1. In2Ga3As2Sb3 (space group Imm2): M06 computed E<sub>gap</sub> 0.54 eV
2. AlSe (space group Pnnm): DD-RSH-CAM computed E<sub>gap</sub> 2.62 eV
3. Ba<sub>4</sub>Si<sub>3</sub>O<sub>10</sub> (space group I4/mmm): r2SCAN meta-GGA computed E<sub>gap</sub> 3.06 eV
4. MnCuN (space group P4/nmm), under an applied pressure of 12 GPa: HSE06 hybrid DFT (remark: doubtful: it relaxed to a cell whose proportions differ from the given one's by over 8%) computed E<sub>gap</sub> 0.00 eV